r2SCAN+rVV10 gives one H2 molecule on free-standing graphene with a 21.8° tilt boundary of pentagons and heptagons (at the transition state for passing through) a center-of-mass distance from the midplane of the sheet of 0.07 Å, a lateral COM distance from the defect centre of 0.02 Å, an acute angle between the molecule's axis and the sheet's normal of 6 degrees, a molecular Bader charge of -0.02 e, a d_min(H_mol–C_sheet) of 1.64 Å and a H-H bond length in the molecule of 0.713 Å.